Calculations on HgCd$_{3}$S$_{4}$ (space group Cm, No. 8) (lattice parameters set to HgZn$_{3}$S$_{4}$ values) with PBE yield a hole effective mass m$_{h}$* harmonically averaged over directions of 0.332 m0.